Computed values

r2SCAN+rVV10 gives In/F co-doped BaZrO3 perovskite (1 In replacing Zr and 1 F replacing O per 8 f.u.) (Pm-symmetry configuration, lowest in energy of those found, stress σ = 0, pseudocubic directions with c ≥ b ≥ a) (remark: this method missed its lab check; the cell is polar, so this may be a frozen ferroelectric's response; its symmetry isn't settled) a wavenumber of the soft transverse optical phonon polarised along a of 116 cm^-1, a soft TO mode frequency for E ∥ b of 120 cm^-1, a soft-mode wavenumber along c of 105 cm^-1, a soft-mode fraction of the ionic dielectric constant along a of 0.38, a soft-mode fraction of the ionic dielectric constant along b of 0.29 and a relative contribution of the soft mode to the lattice dielectric constant along c of 0.41.